Simulation summary

Within r2SCAN+rVV10 with HSE06 band edges, an α-BiNbO$_4$(010)/TiO$_2$(101) (I4$_1$/amd) junction is found to have a VBO (BiNbO$_4$ − TiO$_2$) of 2.34 eV and a CBO (BiNbO$_4$ − TiO$_2$) of 2.89 eV.